Calculated properties

Q: What does HISS give for the Cl_C–V_C complex in 4H-carborundum (on the hexagonal site of C and the hexagonal site of C, net spin 1 μB at charge 0 and 0 μB at charge -1) (remark: this method missed its lab check)?
A: The (-1/0) acceptor level above the valence band is 3.23 eV and the (-1/0) acceptor level below the conduction band is 0.46 eV.